Crystal  Symmetry  Case  Method  Density of states within about 0.4 eV of the Fermi energy [states/eV per atom]
ScCo$_{2}$C  P6$_{2}$22, #180  neutral point defect V$_\text{Co}$, 36-site supercell  DFT-LDA  0.801
SnGe  R3m, #160  neutral point defect V$_\text{Ge}$ (site 3 of 7), 42-site supercell  HISS  0.149
SnGe$_{8}$C  Cm, #8  -  r2SCAN meta-GGA  0.102
WInO$_{4}$  P2$_{1}$/c, #14  -  HSE06 hybrid DFT  0.316